Crystal & Space group & Case & Method & Remark & Result \\
\hline
the reaction Ti(CH3)Cl3* + H* → Ti(CH3)Cl2* + HCl* on N/Ti-terminated TiN(100) & - & - & harmonic transition-state theory on rev-vdW-DF2 & this method missed its lab check on barriers; freeing the products takes more than this barrier; the path's real top is probably higher; only an estimate, as no saddle converged; a reactant or product has no intact minimum & log10 of the forward rate constant in s⁻¹ at 200 °C, per site at unit coverages -7.2; log10 of the forward rate constant in s⁻¹ at 300 °C, per site at unit coverages -3.2; log10 of the forward rate constant in s⁻¹ at 400 °C, per site at unit coverages -0.4 \\
β-Ga2O3 & - & interstitial Si, net charge +4 e & HSE06 (partly with r²SCAN force constants) + T-matrix & not checked against measurements; the defect's scattering is probably a little low; a charged defect's resonance can depend on the cell's size; rough, as a distortion around the defect is nearly unstable & lowest resonance frequency of phonon scattering from scattering phase shifts, sharp and broad resonances alike 0.69 THz \\
the Si adatom on Si/W-terminated C11b WSi2(110) & - & ideal cut & RPBE + transition-state theory with r²SCAN vibrations & the same calculation in r2SCAN missed its lab check on pure metals' adatoms; this ideal face wouldn't be stable in equilibrium & log10 of the defect diffusivity perpendicular to [-110] in cm²/s at 300 °C -7.1 \\
(01-12) surface of InF3 & - & ligand transfer F* + B(CH3)3 → CH3* + BF(CH3)2, which hands CH3 to a top In atom (originally bonded to 6 F), periodic surface cell, 1.17 nm² in area & rev-vdW-DF2//r²SCAN+rVV10 & r2SCAN+rVV10 missed its lab check on barriers; a more strongly bound state lies off this path & E_a,overall (largest rise from any state to a later one, incl. desorption) 0.58 eV \\
anatase cell of 16 TiO2 units with 1 La and 1 P occupying Ti positions & - & lowest-energy config. found, stress σ = 0 & LDA & the same calculation in r2SCAN+rVV10 missed its lab check; the rutile cell is partly reconstructed; the rutile cell can't hold a distortion that may lower it; these methods wrongly put other TiO2 phases below rutile & ΔE_tot w.r.t. the rutile-type phase -36.2 meV per formula unit \\
a-InGaZnO (In:Ga:Zn = 2:1:3) & - & O atom (bonded to 4 Zn; 3.33 Å from the defect) at an O vacancy (charge +2; the missing O was bonded to 1 Ga and 3 Zn; nearest metals Zn at 2.3 Å, Zn at 2.4 Å, Zn at 2.6 Å, Ga at 3.0 Å and Zn at 3.4 Å) & LAK on r²SCAN geometries & such values missed their lab check; a learned potential made the glass & NQCC C_Q for ¹⁷O 3.89 MHz \\
atomic N adsorbed on Ru(0001) precovered with 2.5 acac per nm² & - & 1.59 nm² cell, acac: acetylacetonate & optB88-vdW//rev-vdW-DF2 & the same calculation in rev-vdW-DF2 missed its lab check on clean surfaces & formation energy w.r.t. NH3(g) + H2(g) -0.26 eV \\
O-vacancy defect near the interface of an amorphous La2O3 film on amorphous HfO2 & - & 5.7 Å from interface 1 in a-La2O3, coordinated by 4 La & TASK & one site in one model; a metastable level in HSE06; the glass itself may hold the carrier; not converged with the cell's size; the same calculation in HSE06 missed its lab check & trap energy E_T − E_V for the 0/-1 transition, with respect to the a-La2O3 valence band 3.86 eV \\
bixbyite Y2O3 & - & defect pair of a F-on-O substitution and a Si-on-Y substitution, charge 0, C1 symmetry, local vibrational mode: the highest of 3 & r²SCAN & its lab check passed, but had no case like this & harmonic vibrational frequency shift on substituting ³⁰Si for the defect's ²⁸Si -9.2 1/cm; harmonic isotopic shift on replacing ¹⁶O with ¹⁸O at a site 1.70 Å from the defect's Si -1.5 1/cm \\
a-InGaZnO (In:Ga:Zn = 3:2:1) & - & O atom (bonded to 2 In, 1 Ga and 1 Zn; 2.89 Å from the defect) at an O vacancy (charge +2; the missing O was bonded to 3 In and 1 Zn; nearest metals In at 2.3 Å, In at 2.3 Å, Zn at 2.5 Å, In at 2.5 Å and Ga at 3.4 Å) & r²SCAN & such values missed their lab check; a learned potential made the glass; includes a lasting rearrangement of the glass & NQCC C_Q for ¹⁷O 2.97 MHz; EFG asymmetry parameter η 0.79 \\
sinoite (Si2N2O) & - & Co-on-Si substitution, charge -2, spin 3/2, about C1 symmetry, nucleus: O with 1 Si at 1.56 Å and 1 Co at 1.87 Å, 1.87 Å from the atom with the most spin & PBEsol on HSE06 geometries & - & ¹⁷O Fermi contact term -14.5 MHz; ¹⁷O anisotropic HFCC A_aniso (A∥ = A_iso + 2A_aniso) -2.59 MHz; C_Q(¹⁷O) -2.36 MHz; spin density integrated over the atom's Voronoi cell 0.120 electrons \\
homogeneous gas reaction in which HfI4 and TiCl4 swap ligands to yield HfClI3 and TiCl3I & - & - & PBE0-D3(BJ)//ωB97X-D3(BJ) & not checked against measurements; a lower saddle may exist & ΔH_TS (298 K, singlet, step 2 of 2, vs. separated reactants) -10.0 kJ/mol \\
alpha-cristobalite SiO2 (101) surface, single silanol coverage 4.9 /nm² & - & reaction O-GaEt2* + O3 → O-GaEt(OOOEt)* (oxidant's insertion; following O-H* + GaEt3 → O-GaEt2* + C2H6; the grafted Ga is bonded to one O and one OH of the surface), slab model with a 1.63 nm² lateral cell & RPBE//r²SCAN+rVV10 & not checked against measurements & overall reaction energy, from the separated reactants to the product -2.60 eV; E(product, best site found) − E(separated reactants) -2.47 eV \\
bare (111) surface of cubic bixbyite In2O3 & - & surface O atom (bonded to 2 In, and to O of the adsorbate; 0.2 Å above the adsorbate-free surface's top heavy atom) beside adsorbed atomic O, coverage 0.56 × 10¹⁴ cm⁻² & r²SCAN on r²SCAN+rVV10 geometries & a bond of the surface opens & Bader charge on O in the ground state -0.71 e; final-state Bader charge of O, including the core-hole charge -0.42 e \\
hafnium oxide HfO2 & Pca2_1 & defect pair of a vacancy on the O sublattice and interstitial H, charge -1, at a 4-fold site of O, C1 symmetry, local vibrational mode: the 2nd highest of 3 & HSE06 at r²SCAN's lattice & - & harmonic frequency ω 1396 1/cm \\
diffusion of Al along the boundary of a Σ7 (321)[-111] symmetric tilt bicrystal of fcc Rh & - & - & GGA-PBEsol & the same calculation in r2SCAN missed its lab check & migration energy of the Al–vacancy pair on Rh sites along [-111] 1.06 eV; migration energy of the Al–vacancy pair on Rh sites along [1-45] 1.06 eV; E_m of the Al interstitial/interstitialcy along [-111] 1.83 eV; E_m of the Al interstitial/interstitialcy along [1-45] 2.11 eV \\
amorphous Ta2O5 surface with OH at an areal density of 4.7 nm⁻² & - & C atom (in C4H10AlO; bonded to 3 H and Al) of the adsorbed product of the step O-H* + AlMe2(OiPr) → O-AlMe(OiPr)* + CH4, coverage 0.79 × 10¹⁴ cm⁻² & PBEsol ΔSCF on r²SCAN+rVV10 geometries & its lab check passed, but had no case like this; one small patch, and a learned potential made the glass; the surface is metastable, as it has a lower form; the product may have lower forms & C 1s core-level binding energy (CLBE, from the surface's pre-adsorption vacuum level, aligned to one measured peak) 288.00 eV \\
hydrogenated amorphous silicon carbon nitride (SiCN:H) with 21 at.% H (model composition Si46N32C26H28) & - & reaction Si-H + HBr → Si-Br + H2 of one molecule with one Si-H bond, single representative bond, r = 1.5 Å, attacked Si: r(Si-H) = 1.50 Å, r(Si-C) = 1.82/1.84/1.88 Å, leaving H: bound to 1 Si & r²SCAN+rVV10 & barely checked against measurements; the glass is a bond-switching model; other bonds change too; this glass's gap and easiest reactions may be those of defects; probably about 0.2 eV too low, to judge by coupled cluster on molecules & reaction barrier measured from the free molecule and the empty glass 1.43 eV; barrier height from the molecule's lowest-energy configuration adjacent to the bond 0.40 eV \\
Ti(OSiH3)2(OH)-OSiH3 + OH⁻ reaction in water (Ti–O bond breaking, Ti silicate cluster model) & - & 3 additional explicit water molecules, 1 M etchant, hydrolysis & ωB97M-V/C-PCM//B3LYP-D4 & this method missed its lab check; includes the metal's uptake of water; the metal may hold too few waters; forms with a further bridge, which can be much lower, were left out & relative Gibbs energy of the pre-reactive complex (25 °C, separated reactants as zero) -27.5 kJ/mol; Gibbs energy of the activated complex for titanium–oxygen bond rupture minus that of the isolated reactants at 25 °C -5.8 kJ/mol; product-complex free energy at 25 °C, referenced to the free reactants -20.7 kJ/mol \\
planar-constrained layered hexagonal phase of Al0.75Sc0.25N with 8.33% of the cations replaced by Be and 8.33% of the anions by O & - & fully relaxed Al32Sc12Be4N44O4 supercell, one special quasi-random structure & r²SCAN+rVV10 & - & volume/cation 20.92 Å^3; unit-cell c/a ratio 1.286 \\
amorphous Ga-Zn-O with Ga:Zn = 2:1 & - & O vacancy (charge +1; the missing O was bonded to 2 Ga and 1 Zn; nearest metals Ga at 1.9 Å, Zn at 2.2 Å, Ga at 2.7 Å, Ga at 3.1 Å and Ga at 3.3 Å) & LAK on r²SCAN geometries & not checked against measurements; a learned potential made the glass; this form is never the stable one in HSE06 & standard deviation of the complete electron paramagnetic resonance line shape from hyperfine coupling to indium, gallium and hydrogen nuclei 119.5 mT; standard deviation σ of the entire In, Ga and H hyperfine pattern in ESR after removing the nucleus with the largest contribution 2.3 mT; participation ratio P of the spin distribution (~170-atom cell, whole cell = 1) 0.028 \\
a 5-atom Ta cluster on Pt(111) & - & lowest heaped or upright form & r²SCAN+rVV10 & the program warned about an electronic state & minimum intra-cluster Ta-Ta bond length 2.68 Å; nearest-neighbour distance to surface Pt 2.48 Å; Bader net charge on the supported cluster (positive = electron-deficient) 4.13 e; Hirshfeld net spin population N↑ − N↓ of the cluster 0.2 μ_B; cluster adhesion energy referenced to the unrelaxed gas-phase cluster in its supported shape (positive means bound) 20.74 eV \\
a-InGaZnO (In:Ga:Zn = 5:1:3) & - & In atom (bonded to 6 O; to 5 O without the defect; 3.19 Å from the defect) at an O vacancy holding one H (charge -1; as H on metal; the missing O was bonded to 2 In and 2 Zn; nearest metals In at 1.6 Å, In at 2.0 Å, Zn at 2.1 Å, Zn at 3.2 Å and Zn at 3.5 Å) & r²SCAN & not checked against measurements; a learned potential made the glass; metals trap two of the electrons, and in HSE06 such forms are almost never as stable as charge +1; without the cell's charged background, about 0.2 eV higher per unit of positive charge; with the core hole its sign may differ & initial-state In 1s binding energy relative to the average for indium in the defect-free film 0.20 eV; initial-state ΔBE(In 1s) vs. the same atom without the defect 0.05 eV \\
Nb interstitial inside the layer of free-standing monolayer 2H-MoS2 & - & - & rev-vdW-DF2 & the same atoms are lower as another defect; not checked against measurements & binding energy of the free neutral atom to the sheet (positive if bound) 3.14 eV \\